{"formula": "Br4Hf", "sg": "#15", "xc": "r²SCAN+rVV10//rev-vdW-DF2", "remark": "not checked against measurements; has imaginary modes", "harmonic-phonon reaction free energy for formation from solid Hf and Br2 gas (200 °C, 1 bar) [eV/atom]": -1.504, "harmonic-phonon reaction free energy for formation from solid Hf and Br2 gas (300 °C, 1 bar) [eV/atom]": -1.444, "harmonic-phonon reaction free energy for formation from solid Hf and Br2 gas (400 °C, 1 bar) [eV/atom]": -1.384}
{"formula": "T-phase (P42/nmc) Hf0.5Zr0.5O2 (100) film with 5 layers of metal ions and vacuum on both sides", "case": "orientation given in the axes of a 3.6 × 3.6 × 5.2 Å cell, Hf planes alternating with Zr planes, both faces clean", "xc": "r²SCAN+rVV10", "remark": "not checked against measurements; the k-mesh can miss a band edge", "bulk-referenced electron affinity (average of the two surfaces) [eV]": 1.40}
{"formula": "single Se vacancy in a freestanding GaSe monolayer", "xc": "rev-vdW-DF2", "remark": "such values missed their lab check", "ε(+2/+1) − Ev [eV]": -0.42, "Ec − ε(+2/+1) [eV]": 2.28, "ε(+2/+1) vs. vacuum [eV]": -6.43, "ε(+1/0) − Ev [eV]": 0.00, "Ec − ε(+1/0) [eV]": 1.87, "ε(+1/0) vs. vacuum [eV]": -6.02}
{"formula": "V_O with added N near the a-Al2O3/a-InGaZn4O7 interface", "case": "d_int = 1.0 Å (in a-InGaZn4O7, from interface #1)", "xc": "HSE06", "remark": "one site in one model", "M_tot (spin) for charge state -1 [μ_B]": 0.00, "closest-neighbor bond length of the N atom, to Ga, charge state -1 [Å]": 1.899, "Q(N) from IAO analysis, charge state -1 [e]": -1.09}
{"formula": "transformation of surface-bound MoO(NH2)Cl4 into surface-bound MoO(HCl)(NH)Cl3 on the Mo/N-terminated (001) facet of β-phase Mo2N", "xc": "harmonic transition-state theory on rev-vdW-DF2", "remark": "this method missed its lab check on barriers", "log10(kf/s⁻¹) at 200 °C": -3.7, "log10(kf/s⁻¹) at 300 °C": -0.7, "log10(kf/s⁻¹) at 400 °C": 1.5, "lg(k_rev/s⁻¹) at 300 °C": 6.2}
{"formula": "SiHBr adsorbed on Mo/Si-terminated tetragonal MoSi2(110)", "xc": "r²SCAN+rVV10//rev-vdW-DF2", "remark": "the same calculation in rev-vdW-DF2 missed its lab check; some starts fell apart, so it may be short-lived", "ΔEf (vs. SiH4(g), HBr(g), H2(g)) [eV]": -2.03}
{"formula": "polar o-phase (Pca21) HfO2 (011) film with 8 layers of metal ions and vacuum on both sides", "case": "c as the polar axis, uptake of 3 HF per surface in a 37 Å² cell", "xc": "r²SCAN+rVV10", "remark": "the same calculation in HSE06 missed its lab check; sensitive to the arrangement of H; the k-mesh can miss a band edge", "E_vac − E_VBM(bulk) at the positive polar surface [eV]": 6.81, "bulk-referenced IP on the negative side of the polarization [eV]": 8.57}
{"formula": "reaction of the silicon oxynitride model cluster Si(OSiH3)2(OH)-NHSiH3 with aqueous F⁻ to break the Si–N bond", "case": "associative attack at 1 molar etchant, with 3 more water molecules included explicitly", "xc": "ωB97M-V/SMD//B3LYP-D4", "remark": "this method missed its lab check; the change with temperature is unreliable; ωB97M-V's Si-N barriers are far below those from measured etch rates", "ΔG‡(80 °C, largest rise from reactants or any earlier minimum) [kJ/mol]": 78.9, "log₁₀(k_TST/s⁻¹) per bond (80 °C, [etchant] = 1 M)": 1.2}
{"formula": "gas-phase reaction Al(N(CH3)2)2(iPr-amd) → Al(CH3CH(CH2)NC(CH3)NCH(CH3)CH3)(N(CH3)2) + HN(CH3)2", "case": "iPr-amd: N,N'-diisopropylacetamidinate", "xc": "RPBE//PBE0-D3(BJ)", "remark": "not checked against measurements", "enthalpy change for the reaction at 298 K [kJ/mol]": 157.8}
{"formula": "4H-CSi", "case": "P_C-N_i complex, ground-state configuration in each charge state", "xc": "r2SCAN", "remark": "not checked against measurements", "lowest principal elastic dipole moment at charge 0 (positive sign: defect expands the lattice) [eV]": 20.4, "middle principal value of the elastic dipole tensor Pij at q = 0 (positive = expands the crystal) [eV]": 25.2, "largest principal value of the elastic dipole tensor in charge state 0 (positive for lattice expansion) [eV]": 47.3}
{"formula": "amorphous InZnO_x (In/Zn = 1/5)", "case": "O atom (bonded to 2 In and 2 Zn at 2.06 to 2.11 Å), quenched structure 1, no defects", "xc": "r2SCAN", "remark": "such values missed their lab check; a learned potential made the glass", "C_Q(¹⁷O) [MHz]": -2.31, "electric-field-gradient (EFG) asymmetry η": 0.46}
{"formula": "pseudomorphic Al film on the bare cubic TaN(100) surface", "xc": "PBEsol", "remark": "the same calculation in r2SCAN+rVV10 missed its lab check on wetting; depends on the slab's thickness, as the crystal is unstable; a soft, vacancy-free slab, unlike the real crystal; the slab's layers can slide, which moves energies by 0.2 eV", "energy cost per film atom of growing monolayer 1 from strain-free bulk metal (negative when wetting is favoured) [eV]": 0.08, "surface energy change Δγ at 1 ML, with the film metal referenced to its bulk [J/m^2]": 0.13, "binding energy per atom of the first monolayer relative to free atoms (positive = bound) [eV]": 3.73}
{"formula": "the aqueous cleavage of the Si-N bond of SiH3-NHSiH3 (a cluster model of hydrogen-rich nitride or polysilazane) by OH⁻", "case": "3 further explicit waters, etchant at 1 mol/L, associative path", "xc": "r²SCAN-D4/SMD//B3LYP-D4", "remark": "this method missed its lab check; ωB97M-V's Si-N barriers are far below those from measured etch rates", "ΔG‡(25 °C, largest rise from reactants or any earlier minimum) [kJ/mol]": 38.5, "log₁₀(k_TST/s⁻¹) per bond (25 °C, [etchant] = 1 M)": 6.0}
{"formula": "β-Ga2O3", "sg": "#12", "case": "Va_O-H_i complex, at the O site with 3 Ga neighbors (average distance 1.91 Å), spin moment 0 μB in the +3 charge state and 1 μB in the +2 charge state, with the +3 charge state in a metastable structure", "xc": "HSE06", "remark": "it has rearranged away from the named sites; one charge is never the lowest (negative U); the pair isn't bound at some charges; one vibration describes it poorly; the host also self-traps holes; such barriers missed their lab check, and real ones can be far lower", "ΔEb for hole capture, q = +2 (classical, from potential energy curves along the configuration coordinate) [eV]": 0.08}
{"formula": "decomposition of surface-bound SiH(CH3)2 to surface-bound Si(CH3)2 and hydrogen adatom on W(110)", "xc": "harmonic transition-state theory on r²SCAN+rVV10//rev-vdW-DF2", "remark": "the same calculation in rev-vdW-DF2 missed its lab check on barriers", "log10(kf/s⁻¹) at 200 °C": 12.3, "log10(kf/s⁻¹) at 300 °C": 12.5, "log10(kf/s⁻¹) at 400 °C": 12.6, "log10(k_rev/s⁻¹) at 300 °C, per site at unit coverages": 9.8}
{"formula": "Ag", "case": "Ti_Ag", "xc": "r2SCAN", "remark": "the same calculation in PBEsol missed its lab check", "defect relaxation volume [Å^3]": 0.4, "dE_f/dε for biaxial strain in the (111) plane, tension positive [meV/%]": -3, "∂E_form/∂ε for [100] uniaxial loading with free lateral relaxation, tensile strain positive [meV/%]": 0}
{"formula": "interstitial Tl atom in OSG (SiCOH) with two methyl groups per three Si atoms", "case": "energetically preferred site of each cell, arithmetic mean over cells", "xc": "r2SCAN", "remark": "not checked against measurements; the glass is a bond-switching model", "ε(+1/0) − Ev [eV]": 4.68}
{"formula": "reaction Rh(hfac)* + H* → Rh* + Hhfac* on Rh(211)", "case": "Hhfac: hexafluoroacetylacetone (enol), hfac: hexafluoroacetylacetonate", "xc": "rev-vdW-DF2", "remark": "this method puts whole depositions too far uphill", "reaction energy with each species adsorbed separately [eV]": 0.16}
{"formula": "clean surface of InGaZnO4 in the amorphous phase", "case": "C atom (bonded to 3 H and N; C-N 1.48 Å) of intact adsorbed (3-dimethylaminopropyl)dimethylindium, adsorbate coverage of 0.86 per nm²", "xc": "r²SCAN+rVV10", "remark": "one small patch, and a learned potential made the glass; partly dissociated, with a bond stretched by over 18%; at best metastable, as a reacted form is lower", "distance from C to its nearest bonded H neighbour [Å]": 1.09, "distance from C to its farthest bonded H neighbor [Å]": 1.10, "z coordinate relative to the highest non-hydrogen atom of the slab without adsorbate [Å]": 2.4}
{"formula": "TiO2 in the rutile structure", "case": "(100) film clamped to the lattice of IrO2, space group Pnn2, the ideal rutile cell's axes, single domain at 0 K and fixed strain", "xc": "r²SCAN+rVV10 with PBEsol's Born charges and ε∞", "remark": "this method missed its lab check; the cell is polar, so this may be a frozen ferroelectric's response; undoped rutile TiO2 comes out much too soft", "large-signal εr (E ⊥ film plane, ±1 MV/cm)": 85.6, "induced polarization along the film normal at E = 1 MV/cm [μC cm⁻²]": 7.49, "ESD (1 MV/cm, field normal to film) [J/cm³]": 3.73}
{"formula": "Mo (110), bare", "case": "reaction [C4H7O]* + Mo(PhEt)2 → [C4H7O]Mo(PhEt)* + PhEt (Mo(PhEt)2 = bis(ethylbenzene)molybdenum) at a full inhibitor layer of butanal (bound by butanal → C4H7O* + ½ H2; 5.9 per nm²), less one molecule per cell,, 1.54 nm² slab cell, gas phase at 10 Pa", "xc": "transition-state theory on r²SCAN+rVV10", "remark": "not checked against measurements; from a constrained structure, not a true saddle; the true top may be higher; with estimated vibrations", "log10 of the net rate per site in s⁻¹ at 150 °C, ignoring competing reactions": -31.0, "log10 of the net rate per site in s⁻¹ at 250 °C, ignoring competing reactions": -25.5, "log10 of the net rate per site in s⁻¹ at 350 °C, ignoring competing reactions": -21.7}
{"formula": "amorphous Si3N4 with 4.3 NH2 and 4.3 NH per nm²", "case": "reaction N-H* + MoO2Cl2 → N-MoO2Cl* + HCl at a full inhibitor layer of benzoic acid (bound by PhCOOH + NH2* → C7H5O2* + NH3; 4.3 per nm²), 1.16 nm² cell", "xc": "r²SCAN+rVV10", "remark": "an unconfirmed saddle; one patch of a glass that a learned potential made; the slab has a lower form", "q_Bader of the reacting N atom at the transition state [e]": -1.97, "q_Bader of the reacting H atom at the transition state [e]": 0.41, "q_Bader of the reacting Mo atom at the transition state [e]": 2.49, "q_Bader of the reacting Cl atom at the transition state [e]": -0.46}
{"formula": "oxygen vacancy near the HfO2/Si(001) interface", "case": "d = 0.3 Å into a-HfO2 from interface #1, Si(001) (upper face)/HfO2, site CN = 1 (Hf) + 2 (Si)", "xc": "TASK", "remark": "one site in one model; one charge is only metastable; the defect moves or rebonds away from this site; a nearby site is lower; a lower structure may be missing; the same calculation in HSE06 missed its lab check", "thermodynamic charge-state transition energy (+2/0) from the top of the silicon valence band [eV]": -0.49}
{"formula": "amorphous TiO2 with 4.1 OH per 100 Å² of surface", "case": "reaction OH* + BuSH → SBu* + H2O (BuSH = butanethiol), 1.46 nm² slab cell, gas phase at 10 Pa", "xc": "transition-state theory on optB88-vdW//r²SCAN+rVV10", "remark": "r2SCAN+rVV10 missed its lab check on sticking probabilities; one patch of a glass that a learned potential made", "Arrhenius activation energy of the surface reaction starting from the adsorbed state at 250 °C [eV]": 0.37, "log10(k/s⁻¹) from the adsorbed state at 250 °C": 8.2, "log10 of the reactive sticking coefficient at 250 °C": -1.6}
{"formula": "hydroxylated α-Al2O3(0001), with 15.3 bridging OH per nm²", "case": "surface O atom (bonded to H and 2 Al, and to Ga of the adsorbate; donating 2 H bonds to O; level with the adsorbate-free surface's top heavy atom) beside intact adsorbed GaCl, coverage 0.73 per nm²", "xc": "r²SCAN ΔSCF on r²SCAN+rVV10 geometries", "remark": "its lab check passed, but had no case like this; partly dissociated, with a bond stretched by over 18%", "binding energy Eb of the oxygen 1s level with respect to the vacuum level of the surface without adsorbates (calibrated to one measured line) [eV]": 535.72, "O 1s binding energy shift relative to the substrate peak [eV]": 1.48, "ΔBE_initial(O 1s) vs. substrate peak [eV]": 1.11, "relaxation contribution to the O 1s chemical shift with respect to the substrate peak [eV]": 0.37}
{"formula": "ordered In0.125Al0.875N", "sg": "#8", "case": "Co_In, alloy with an ordered atomic arrangement", "xc": "r2SCAN", "QTAIM charge of the Co atom with the defect in the +2 charge state [e]": 1.31, "QTAIM charge of the Co atom with the defect in the 0 charge state [e]": 1.33, "QTAIM charge of the Co atom with the defect in the -1 charge state [e]": 1.07}
{"formula": "bare (111)-oriented copper surface", "case": "C atom (bonded to H, 2 C and Ru; one of 4 alike) of intact adsorbed tricarbonyl(1,3-cyclohexadiene)ruthenium, adsorbate coverage of 1.14 per nm²", "xc": "r²SCAN ΔSCF on r²SCAN+rVV10 geometries", "remark": "its lab check passed, but had no case like this; at best metastable, as a reacted form is lower; a charge-transfer final state, so the main line may lie higher", "binding energy Eb of the carbon 1s level with respect to the Fermi energy after calibration to one experimental line [eV]": 284.76}
{"formula": "AlAs", "sg": "#216", "case": "intrinsic SF on (111), 2% biaxial tensile strain in the plane, periodic repeat of 46 Å", "xc": "HSE06 on r²SCAN geometries", "remark": "not checked against measurements; a shift away from the gap comes only from the repetition", "theoretical band gap reduction [eV]": -0.028, "VBM shift relative to the perfect crystal [eV]": -0.002, "CBM shift relative to the perfect crystal [eV]": 0.026}
{"formula": "gas-phase dissociative electron attachment e⁻ + MoCl(OEt) → MoCl⁻ + OEt", "xc": "r²SCAN-D4//ωB97X-D3(BJ)", "remark": "not checked against measurements; a ground state's spin is unsure; a structure keeps a stray imaginary mode", "thermochemical threshold at 0 K [eV]": 2.28}
{"formula": "Ru (0001), bare", "case": "reaction HfCp(NMe2)3 → C11H22HfN3* + H* (by C-H scission; HfCp(NMe2)3 = (cyclopentadienyl)tris(dimethylamido)hafnium) at a full inhibitor layer of ethanethiol (bound by EtSH → C2H5S* + ½ H2; 6.3 per nm²), supercell area of 1.57 nm²", "xc": "r²SCAN+rVV10", "remark": "an unconfirmed saddle", "r‡(C–H) for the reacting atoms [Å]": 1.79, "r‡(H–Ru) for the reacting atoms [Å]": 1.86, "r‡(C–Ru) for the reacting atoms [Å]": 3.64}
{"formula": "w-ZnO with 4.17% S on the anion sublattice", "case": "no external stress, supercell composition Zn48O46S2", "xc": "r2SCAN", "remark": "not checked against measurements", "thickness coupling coefficient kt² [%]": 7.4}
{"formula": "zinc-blende GeSi", "sg": "F-43m", "case": "interstitial P, ordered model, charge +1, no free-carrier scattering, 1e20 defects/cm³, 300 K, relaxation-time approximation", "xc": "r²SCAN + T-matrix and Boltzmann transport", "remark": "this method missed its lab check on dopants that give free carriers; the real, disordered material conducts heat much less well; rough, as an atom is too loosely held to be harmonic", "ν at 50% cumulative κL [THz]": 1.5, "Λph at 50% cumulative κph [nm]": 1200}